First-principles data

crystal & case & theory & remark & result \\
\hline
zero-bias junction of w-Al$_{0.67}$Sc$_{0.33}$N(0001) with Ti-terminated TiN(111) on both sides & 8 cation planes thick, ordered alloy with zigzag chains of the rarer cation, rock-salt TiN strained to fit the film, single domain, with Ga in place of all the outermost cations at its top interface, polarized away from the top interface & r2SCAN+rVV10 & the same calculation in HSE06 missed its lab check; the electrode is strained by up to 5.6%; an interface reacted; carriers spilled into the film in r2SCAN+rVV10, so barriers and fields reflect a pinned band edge, not the interface & electron barrier (interface that the polarization points away from) -0.76 eV; electron barrier (interface that the polarization points toward) 1.87 eV; hole barrier (interface that the polarization points away from) 4.36 eV; hole barrier (interface that the polarization points toward) 1.73 eV \\
a shorted capacitor of wurtzite Al0.86B0.14N (0001) between Mo(111) electrodes & 8 cation planes thick, ordered alloy with zigzag chains of the rarer cation, bcc Mo strained to fit the film, abrupt single-domain model & r2SCAN+rVV10 & the same calculation in HSE06 missed its lab check & electron barrier (interface that the polarization points away from) 3.20 eV; electron barrier (interface that the polarization points toward) 2.38 eV; hole barrier (interface that the polarization points away from) 1.85 eV; hole barrier (interface that the polarization points toward) 2.67 eV \\
w-Al$_{0.75}$Y$_{0.25}$N(0001) capacitor (Mo(110) electrodes, shorted, V = 0) & 8 cation planes thick, ordered alloy with zigzag chains of the rarer cation, bcc Mo strained to fit the film, single domain & PBEsol on r2SCAN+rVV10 geometries & the same calculation in HSE06 missed its lab check; the electrode is strained by up to 5.1%; an interface reacted & electron barrier (interface that the polarization points away from) 0.56 eV; electron barrier (interface that the polarization points toward) 1.24 eV; hole barrier (interface that the polarization points away from) 2.17 eV; hole barrier (interface that the polarization points toward) 1.50 eV \\
short-circuited TiN(111)/Hf$_{0.5}$Zr$_{0.5}$O$_{2}$(001)/TiN(111) capacitor with a polar Pca2_1 film and N-terminated electrodes & 8 cation planes thick, ordered alloy, rock-salt TiN strained to fit the film, abrupt single-domain model, polarization counted from cubic fluorite & TASK on r2SCAN+rVV10 geometries & the same calculation in HSE06 missed its lab check; an electrode reconstructed & electron barrier (interface that the polarization points away from) 3.18 eV; electron barrier (interface that the polarization points toward) 4.78 eV; hole barrier (interface that the polarization points away from) 2.20 eV; hole barrier (interface that the polarization points toward) 0.61 eV \\
w-AlN(0001) capacitor (Pt(111) electrodes, shorted, V = 0) & 8 cation planes thick, fcc Pt strained to fit the film, single domain, with 1/3 O added for each outermost cation at its top interface, polarized away from the top interface & RPBE on r2SCAN+rVV10 geometries & the same calculation in HSE06 missed its lab check; an electrode reconstructed; an interface reacted & electron barrier (interface that the polarization points away from) 2.89 eV; electron barrier (interface that the polarization points toward) 3.03 eV; hole barrier (interface that the polarization points away from) 1.45 eV; hole barrier (interface that the polarization points toward) 1.32 eV \\
a shorted capacitor of wurtzite Zn0.67Mg0.33O (0001) between N-ended ZrN(111) electrodes & 8 cation planes thick, ordered alloy with zigzag chains of the rarer cation, rock-salt ZrN strained to fit the film, abrupt single-domain model & PBEsol on r2SCAN+rVV10 geometries & the same calculation in HSE06 missed its lab check; an electrode reconstructed; a band edge is near the Fermi level in r2SCAN+rVV10, so carriers may spill into the film & electron barrier (interface that the polarization points away from) 0.54 eV; electron barrier (interface that the polarization points toward) -0.03 eV; hole barrier (interface that the polarization points away from) 1.10 eV; hole barrier (interface that the polarization points toward) 1.66 eV \\
MFM capacitor at 0 V (ferroelectric: tetragonal P4mm PbZr$_{0.5}$Ti$_{0.5}$O$_{3}$ (001), both electrodes: Cu (001)) & 16 cation planes thick, ending in (Zr,Ti)O2 below and PbO above, ordered alloy, fcc Cu strained to fit the film, single domain, polarized toward the top interface & r2SCAN+rVV10 & the same calculation in HSE06 missed its lab check & electron barrier (interface that the polarization points away from) 1.44 eV; electron barrier (interface that the polarization points toward) 0.96 eV; hole barrier (interface that the polarization points away from) 1.37 eV; hole barrier (interface that the polarization points toward) 1.85 eV \\
short-circuited Pt(111)/Hf$_{0.5}$Zr$_{0.5}$O$_{2}$(111)/Pt(111) capacitor with the film in the ferroelectric Pca2_1 phase & 6 cation planes thick, ordered alloy, fcc Pt strained to fit the film, abrupt single-domain model, polarization counted from cubic fluorite, with Si in place of all the outermost cations at its top interface, polarized away from the top interface & LDA on r2SCAN+rVV10 geometries & the same calculation in HSE06 missed its lab check; an electrode reconstructed; rough, as the potential in the film isn't linear; the film became distorted at an interface & electron barrier (interface that the polarization points away from) 3.09 eV; electron barrier (interface that the polarization points toward) 2.10 eV; hole barrier (interface that the polarization points away from) 0.70 eV; hole barrier (interface that the polarization points toward) 1.69 eV \\
w-Al$_{0.86}$Sc$_{0.14}$N(0001) capacitor (Al(111) electrodes, shorted, V = 0) & 8 cation planes thick, ordered alloy with zigzag chains of the rarer cation, fcc Al strained to fit the film, abrupt single-domain model & r2SCAN+rVV10 & the same calculation in HSE06 missed its lab check; an electrode reconstructed & electron barrier (interface that the polarization points away from) 1.31 eV; electron barrier (interface that the polarization points toward) 1.57 eV; hole barrier (interface that the polarization points away from) 2.62 eV; hole barrier (interface that the polarization points toward) 2.37 eV \\
MFM capacitor at 0 V (ferroelectric: tetragonal P4mm BaTiO$_{3}$ (001), both electrodes: Pt (001)) & 17 cation planes thick, ending in BaO, fcc Pt strained to fit the film, abrupt single-domain model, with Pb in place of all the outermost cations at its top interface, polarized toward the top interface & r2SCAN+rVV10 & the same calculation in HSE06 missed its lab check & electron barrier (interface that the polarization points away from) 0.65 eV; electron barrier (interface that the polarization points toward) 0.59 eV; hole barrier (interface that the polarization points away from) 1.58 eV; hole barrier (interface that the polarization points toward) 1.63 eV \\
ferroelectric Pca2_1 Hf$_{0.5}$Zr$_{0.5}$O$_{2}$(111) film sandwiched between Ru(0001) electrodes under short-circuit conditions & 6 cation planes thick, ordered alloy, hcp Ru strained to fit the film, abrupt single-domain model, polarization counted from cubic fluorite, with Nb in place of the metal of the electrode's first plane at its top interface, polarized away from the top interface & PBEsol on r2SCAN+rVV10 geometries & the same calculation in HSE06 missed its lab check & electron barrier (interface that the polarization points away from) 0.79 eV; electron barrier (interface that the polarization points toward) 1.73 eV; hole barrier (interface that the polarization points away from) 3.24 eV; hole barrier (interface that the polarization points toward) 2.31 eV \\
short-circuited RuAl(110)/Hf$_{0.5}$Zr$_{0.5}$O$_{2}$(001)/RuAl(110) capacitor with a ferroelectric Pca2_1 film & 8 cation planes thick, ordered alloy, CsCl-type RuAl strained to fit the film, abrupt single-domain model, polarization counted from cubic fluorite, with 1/2 O removed for each outermost cation at its top interface, polarized toward the top interface & LDA on r2SCAN+rVV10 geometries & the same calculation in HSE06 missed its lab check & electron barrier (interface that the polarization points away from) 1.36 eV; electron barrier (interface that the polarization points toward) 1.33 eV; hole barrier (interface that the polarization points away from) 2.64 eV; hole barrier (interface that the polarization points toward) 2.67 eV \\
a shorted capacitor of polar (Pca21) Hf0.5Zr0.5O2 (111) between Ir(111) electrodes & 6 cation planes thick, ordered alloy, fcc Ir strained to fit the film, abrupt single-domain model, polarization counted from cubic fluorite, with 1/2 N added for each outermost cation at its top interface, polarized away from the top interface & r2SCAN+rVV10 & the same calculation in HSE06 missed its lab check & electron barrier (interface that the polarization points away from) 2.83 eV; electron barrier (interface that the polarization points toward) 2.33 eV; hole barrier (interface that the polarization points away from) 1.74 eV; hole barrier (interface that the polarization points toward) 2.25 eV \\
ferroelectric Pca2_1 ZrO$_{2}$(111) film sandwiched between Ru(0001) electrodes under short-circuit conditions & 6 cation planes thick, hcp Ru strained to fit the film, abrupt single-domain model, polarization counted from cubic fluorite, with 1 O added for each outermost cation at its top interface, polarized away from the top interface & RPBE on r2SCAN+rVV10 geometries & the same calculation in HSE06 missed its lab check & electron barrier (interface that the polarization points away from) 2.17 eV; electron barrier (interface that the polarization points toward) 1.72 eV; hole barrier (interface that the polarization points away from) 1.75 eV; hole barrier (interface that the polarization points toward) 2.20 eV \\
a shorted capacitor of monoclinic (P21/c) Hf0.5Zr0.5O2 (001) between O-ended RuO2(100) electrodes & 8 cation planes thick, ordered alloy, clamped to the polar phase's lattice, twofold axis a along the polar phase's long axis, rutile RuO2 strained to fit the film, abrupt single-domain model & LDA on r2SCAN+rVV10 geometries & the same calculation in HSE06 missed its lab check & electron barrier (mean of both interfaces) 2.30 eV; hole barrier (mean of both interfaces) 1.44 eV \\
short-circuited HfN(110)/Hf$_{0.5}$Zr$_{0.5}$O$_{2}$(001)/HfN(110) capacitor with a ferroelectric Pca2_1 film & 8 cation planes thick, ordered alloy, rock-salt HfN strained to fit the film, abrupt single-domain model, polarization counted from cubic fluorite & r2SCAN+rVV10 & the same calculation in HSE06 missed its lab check; the electrode is strained by up to 5.1%; electrons in the film probably pin an interface's barrier & electron barrier (interface that the polarization points away from) 0.81 eV; electron barrier (interface that the polarization points toward) 0.24 eV; hole barrier (interface that the polarization points away from) 3.76 eV; hole barrier (interface that the polarization points toward) 4.33 eV \\
a shorted capacitor of polar (Pca21) Hf0.5Zr0.5O2 (001) on Ti-ended TiN(111) and under W(110) & 8 cation planes thick, ordered alloy, rock-salt TiN and bcc W strained to fit the film, abrupt single-domain model, polarization counted from cubic fluorite, polarized away from the top interface & LDA on r2SCAN+rVV10 geometries & the same calculation in HSE06 missed its lab check; the film became distorted at an interface & electron barrier (interface that the polarization points toward) 0.29 eV \\
w-ZnO(0001) capacitor (Mo(110) electrodes, shorted, V = 0) & 8 cation planes thick, bcc Mo strained to fit the film, single domain & HSE06 band edges on the r2SCAN+rVV10 line-up & this method missed its lab check; an interface reacted; carriers spilled into the film in r2SCAN+rVV10, so barriers and fields reflect a pinned band edge, not the interface & electron barrier (interface that the polarization points away from) -0.27 eV; electron barrier (interface that the polarization points toward) -0.16 eV; hole barrier (interface that the polarization points away from) 2.82 eV; hole barrier (interface that the polarization points toward) 2.71 eV \\
short-circuited MoN/wz-ZnO/MoN heterostructure (N-terminated electrodes, all layers (0001)-oriented) & 8 cation planes thick, NiAs-type MoN strained to fit the film, abrupt single-domain model & HSE06 band edges on the r2SCAN+rVV10 line-up & this method missed its lab check; an electrode reconstructed; carriers spilled into the film in r2SCAN+rVV10, so barriers and fields reflect a pinned band edge, not the interface & electron barrier (interface that the polarization points away from) 1.86 eV; electron barrier (interface that the polarization points toward) 1.36 eV; hole barrier (interface that the polarization points away from) 0.70 eV; hole barrier (interface that the polarization points toward) 1.20 eV \\
ferroelectric Pca2_1 Hf$_{0.5}$Zr$_{0.5}$O$_{2}$(001) film sandwiched between Mo(110) electrodes under short-circuit conditions & 8 cation planes thick, ordered alloy, bcc Mo strained to fit the film, single domain, polarization counted from cubic fluorite, with Ge in place of all the outermost cations at its top interface, polarized toward the top interface & RPBE on r2SCAN+rVV10 geometries & the same calculation in HSE06 missed its lab check; an interface reacted & electron barrier (interface that the polarization points away from) 1.34 eV; electron barrier (interface that the polarization points toward) 0.92 eV; hole barrier (interface that the polarization points away from) 2.78 eV; hole barrier (interface that the polarization points toward) 3.20 eV \\
VN(001)/P4mm-KNbO$_{3}$(001)/VN(001) capacitor under short-circuit boundary conditions & 17 cation planes thick, ending in KO, rock-salt VN strained to fit the film, started as one domain, polarity named as it started & r2SCAN+rVV10 & the same calculation in HSE06 missed its lab check; the film split into two opposed domains, so its polarization and field are only means; carriers spilled into the film in r2SCAN+rVV10, so barriers and fields reflect a pinned band edge, not the interface; rough, as the potential in the film isn't linear & electron barrier (interface that the polarization points away from) -0.52 eV; electron barrier (interface that the polarization points toward) -0.54 eV; hole barrier (interface that the polarization points away from) 2.45 eV; hole barrier (interface that the polarization points toward) 2.47 eV \\
zero-bias junction of w-Al$_{0.86}$B$_{0.14}$N(0001) with N-terminated TaN(111) on both sides & 8 cation planes thick, ordered alloy with zigzag chains of the rarer cation, rock-salt TaN strained to fit the film, single domain & RPBE on r2SCAN+rVV10 geometries & the same calculation in HSE06 missed its lab check; an electrode reconstructed; an interface reacted & electron barrier (interface that the polarization points away from) 2.89 eV; electron barrier (interface that the polarization points toward) 3.50 eV; hole barrier (interface that the polarization points away from) 1.72 eV; hole barrier (interface that the polarization points toward) 1.11 eV \\
zero-bias junction of w-Ga$_{0.67}$Sc$_{0.33}$N(0001) with Ir-terminated IrAl(001) on both sides & 8 cation planes thick, ordered alloy with zigzag chains of the rarer cation, CsCl-type IrAl strained to fit the film, abrupt single-domain model & LDA on r2SCAN+rVV10 geometries & the same calculation in HSE06 missed its lab check & electron barrier (interface that the polarization points away from) 1.85 eV; electron barrier (interface that the polarization points toward) 1.67 eV; hole barrier (interface that the polarization points away from) 1.24 eV; hole barrier (interface that the polarization points toward) 1.42 eV \\
a shorted capacitor of polar (Pca21) HfO2 (001) between Cr(110) electrodes & 8 cation planes thick, bcc Cr strained to fit the film, abrupt single-domain model, polarization counted from cubic fluorite & RPBE on r2SCAN+rVV10 geometries & the same calculation in HSE06 missed its lab check; the electrode is strained by up to 5.4%; sensitive to spin & electron barrier (interface that the polarization points away from) 1.53 eV; electron barrier (interface that the polarization points toward) 1.69 eV; hole barrier (interface that the polarization points away from) 3.04 eV; hole barrier (interface that the polarization points toward) 2.88 eV \\